pristine Mo(110), reaction [C4H10O3P]* + Mo(cht)(CO)3 → [C4H10O3P]Mo(cht)(CO)2* + CO (Mo(cht)(CO)3 = tricarbonyl(cycloheptatriene)molybdenum) at a full inhibitor layer of butylphosphonic acid (bound by BuPO3H2 → PC4H10O3* + ½ H2; 5.9 per nm²), surface cell area 1.54 nm², p = 10 Pa | transition-state theory on r²SCAN+rVV10 (remark: not checked against measurements; from a constrained structure, not a true saddle; the final products' energy is unknown; with estimated vibrations) | log10 of the net rate per site in s⁻¹, ignoring competing reactions (150 °C): -83.4 | log10 of the net rate per site in s⁻¹, ignoring competing reactions (250 °C): -68.3 | log10 of the net rate per site in s⁻¹, ignoring competing reactions (350 °C): -58.0
Si_Hf in the TiN(001)–m-HfO2(010)–TiN(001) capacitor stack with 7.5 surplus O per nm², site in the monoclinic-phase HfO2 film with 7 O bonds, 3.4 Å from the electrode's outermost plane at interface 1, 9.4×10¹³ cm⁻² | LAK (remark: one site in one model; the defect moves or rebonds away from this site) | number of Bader electrons that the electrode gains from the defect: 0.01 | Bader charge of the Si atom: 3.34 e
amorphous SiCN:H dielectric whose H atomic fraction is 39% (represented by Si36N22C28H54), reaction Si-C + H2S → Si-SH + H-C of one molecule with one Si-C bond, mean value for 3 representative bonds | rev-vdW-DF2 on r²SCAN+rVV10 geometries (remark: the same calculation in r2SCAN+rVV10 missed its lab check on reaction energies; the glass is a bond-switching model; many such bonds gave no path) | reaction energy (from the free gas and the empty glass, negative if favourable): 1.33 eV
non-crystalline InGaZnO4, Ga atom (with a share of the trapped electrons; neighbours O at 1.93, 1.94, 2.07 and 2.31 Å; nearest metal Ga at 2.49 Å; 4.91 Å from the defect) at an O vacancy holding one H (charge -1; as H on metal; the missing O was bonded to 2 Ga and 1 Zn; nearest metals Ga at 1.9 Å, Zn at 2.1 Å, Ga at 2.7 Å, Ga at 3.1 Å and Zn at 3.4 Å) | r2SCAN (remark: such values missed their lab check; a learned potential made the glass; it may ionize in a larger cell; metals trap two of the electrons, and in HSE06 such forms are almost never as stable as charge +1; the sign means little, as η is near 1) | quadrupole coupling C_Q of ⁷¹Ga: 16.6 MHz | field-gradient asymmetry η: 0.94
the reaction CH3CH(CH3)NC(CH3)NC(CH2)CH2* → CH3CH(CH2)NC(CH3)NC(CH2)CH2* + H* on Cu(111) | harmonic transition-state theory on r²SCAN+rVV10//rev-vdW-DF2 (remark: the same calculation in rev-vdW-DF2 missed its lab check on barriers) | log10 of the forward rate constant in s⁻¹ (200 °C): -0.8 | log10 of the forward rate constant in s⁻¹ (300 °C): 1.5 | log10 of the forward rate constant in s⁻¹ (400 °C): 3.2 | log10 of the backward rate constant in s⁻¹ (300 °C, per site at unit coverages): 6.3
the gas-phase dissociative ionization e⁻ + SiH2I2 → SiH2I + I⁺ + 2 e⁻ | CCSD(T)//ωB97X-D3(BJ) (remark: not checked against measurements) | thermochemical threshold energy at 0 K: 13.26 eV
non-crystalline Ga2O3, O atom (bonded to 4 Ga; to 3 Ga without the defect; 3.80 Å from the defect) at an O vacancy holding two H (charge 0; as two H on metals; the missing O was bonded to 3 Ga; nearest metals Ga at 1.7 Å, Ga at 1.9 Å, Ga at 2.1 Å, Ga at 2.9 Å and Ga at 3.2 Å) | r2SCAN (remark: such values missed their lab check; a learned potential made the glass) | quadrupole coupling C_Q of ¹⁷O: -3.32 MHz | field-gradient asymmetry η: 0.71
electron-impact cracking of Fe(CO)2(NO) gas to Fe(CO)(NO)⁺ + CO + 2e⁻ | B2GP-PLYP-D3(BJ)//ωB97X-D3(BJ) (remark: not checked against measurements; a ground state's spin is unsure) | thermochemical threshold energy at 0 K: 8.50 eV
Cl-covered Si(001)-2×1, neutral Pb atom on Si's site, 2.36 nm² cell | ωB97M-V//r²SCAN+rVV10 (remark: r2SCAN+rVV10 missed its lab check) | segregation energy from the ninth atomic layer to the top atomic layer (negative if favourable): 0.12 eV | segregation energy from the ninth atomic layer to the second atomic layer (negative if favourable): -0.18 eV | segregation energy from the ninth atomic layer to the third atomic layer (between the dimer rows) (negative if favourable): -0.27 eV | segregation energy from the ninth atomic layer to the third atomic layer (under a dimer row) (negative if favourable): 0.05 eV | segregation energy from the ninth atomic layer to the fourth atomic layer (between the dimer rows) (negative if favourable): -0.23 eV | segregation energy from the ninth atomic layer to the fourth atomic layer (under a dimer row) (negative if favourable): 0.16 eV
octafluorocyclobutane adsorbed on Si(110), with one H on each top Si atom, coverage 0.80 per nm², intact | RPBE-D3//r²SCAN+rVV10 (remark: not checked against measurements) | adsorption energy (negative if bound): -0.18 eV
polar orthorhombic (Pca21) Hf0.5Zr0.5O2 with Y on 6.25% of the cation sites and Ta on 6.25% of the cation sites, stress-free, one quasi-random Hf14Zr14Y2Ta2O64 cell, lowest unconstrained path found for polarization reversal in 32 formula units | r²SCAN+rVV10 (remark: not checked against measurements) | switching barrier: 46.9 meV per formula unit
thermal ALD of TiSi2 on Si-terminated C54-TiSi2(111) from Ti(CH3)Cl3, then SiH4, doses: 10 Pa for 2 s then 100 Pa for 10 s, with 5 s purges | a mean-field microkinetic model on optB88-vdW//rev-vdW-DF2 (worse than guessing on published processes) (remark: this model missed its lab check; the model has no sink for the precursor's carbon, so any that stays limits growth; saturation is unsure, as dense layers rebuild the surface; no growth of TiSi2, with solid SiC favoured; that may be false, as this functional puts deposition too far uphill) | net Si growth per cycle (400 °C): 0.00 atoms/nm² | net Ti growth per cycle (400 °C): 0.00 atoms/nm²
bare NiAl(110), C atom (in CH3; bonded to 3 H, and to Al and 2 Ni of the surface) of reacted ZnMe2 (split into CH3Zn (on Al and Ni) and CH3 (on Al and Ni)), coverage 1.08 per nm² | PBEsol ΔSCF on r²SCAN+rVV10 geometries (remark: not checked against measurements; other products may be lower) | core-level C 1s binding-energy shift (relative to C bonded to 3 H and Zn in gaseous ZnMe2, after adding the adsorbate-free surface's work function): -0.72 eV
gas-phase reaction GaH2(hmds) → GaH + SiMe3(NHSiMe3), hmds: bis(trimethylsilyl)amido | ωB97M(2)//PBE0-D3(BJ) (remark: not checked against measurements) | reaction enthalpy at 298 K: 118.7 kJ/mol
glassy Sc2O3, reaction Sc-O + H2O → Sc-OH + H-O of one molecule with one Sc-O bond, at one 2.04 Å bond picked as typical, with the attacked Sc bonded to 5 O, and the leaving O to 4 Sc at angles of 88°, 89° and 134° to the bond, in the product | r²SCAN+rVV10 (remark: a learned potential made the glass; other bonds change too; the molecule falls apart with no barrier; the attacked bond doesn't fully break) | distance from the attacked Sc to the leaving O: 2.20 Å | distance from the attacked Sc to the molecule's O: 2.15 Å | distance from the molecule's O to the transferred H: 3.18 Å | distance from the leaving O to the transferred H: 1.02 Å
fluorinated monoclinic HfO2(-111), with 18.3 F per nm², etch step *HfF5 + HCl(g) → *HfF5-Cl + H (on 1 F) (HCl splitting its H-Cl bond), 1.31 nm² cell | rev-vdW-DF2//r²SCAN+rVV10 (remark: not checked against measurements; other bonds change too; the product isn't quite the equation's; the surface is metastable, as it has a lower form) | reverse barrier: 0.48 eV
4H-carborundum, silicon antisite on the carbon site (SiC), k configuration on the C sublattice, M(q = +1) = 1 μ_B, M(q = 0) = 0 μ_B | r2SCAN (remark: this method missed its lab check) | transition level above valence band (+1/0): 0.06 eV | transition level below conduction band (+1/0): 2.55 eV
OH-covered Cu2O(100) (5.6 bridging OH per nm²), a model for native Cu oxide, reaction [C4H9S]* + HfCl4 → Cl* + [C4H9S]HfCl3 at a full inhibitor layer of butanethiol (bound by BuSH + OH* → C4H9S* + H2O; 5.6 per nm²), less one molecule per cell,, surface cell area 1.43 nm², p = 10 Pa | transition-state theory on rev-vdW-DF2//r²SCAN+rVV10 (remark: not checked against measurements; from a constrained structure, not a true saddle; the true top may be higher; with estimated vibrations) | log10 of the net rate per site in s⁻¹, ignoring competing reactions (150 °C): -23.6 | log10 of the net rate per site in s⁻¹, ignoring competing reactions (250 °C): -19.2 | log10 of the net rate per site in s⁻¹, ignoring competing reactions (350 °C): -16.2
bare W(110), reaction Mo(NtBu)2(NMe2)2 → C12H29MoN4* + H* (by C-H scission; Mo(NtBu)2(NMe2)2 = bis(tert-butylimido)bis(dimethylamido)molybdenum), 1.48 nm² cell | optB88-vdW//r²SCAN+rVV10 (remark: r2SCAN+rVV10 missed its lab check on barriers) | activation barrier (from the adsorbed state): 0.47 eV | transition-state energy (relative to the separated reactants): -4.32 eV
gaseous CH2FCH=CH2⁺, doublet, cation of: 3-fluoropropene | ωB97X-D3(BJ) | zero-point energy: 1.912 eV
SiF adsorbed on the Ir (211) facet | rev-vdW-DF2 (remark: this method missed its lab check) | formation energy (against HF(g), SiH4(g) and H2(g)): -4.03 eV
indium gallium oxide (amorphous, 3 In per 1 Ga), In atom (bonded to 6 O; to 5 O without the defect; 2.76 Å from the defect) at interstitial H (charge +1; as a hydroxyl; nearest metals In at 2.7 Å, In at 2.8 Å, In at 2.8 Å, In at 3.0 Å and In at 3.0 Å) | HSE06 on r²SCAN geometries (remark: such values missed their lab check, which had only other elements; a learned potential made the glass; includes a lasting rearrangement of the glass) | quadrupole coupling C_Q of ¹¹⁵In: -412 MHz
4-formula-unit perovskite SrTiO3 cell containing 2 Al in place of Ti and 1 vacant O site, most favorable arrangement found, cell and ions relaxed, space group P4/mmm, referred to pseudo-cubic axes a ≤ b ≤ c | r²SCAN+rVV10 (remark: not checked against measurements) | lattice constant a: 3.809 Å | lattice constant b: 3.809 Å | lattice constant c: 3.894 Å | volume per formula unit: 56.51 Å³ | mean bond angle at the anions that join octahedra: 171.7 degrees
TaH3Cp adsorbed on N-terminated ε-TaN(10-11) | r²SCAN+rVV10//rev-vdW-DF2 (remark: the same calculation in rev-vdW-DF2 missed its lab check) | formation energy (against Ta(s), CH4(g) and H2(g)): 1.97 eV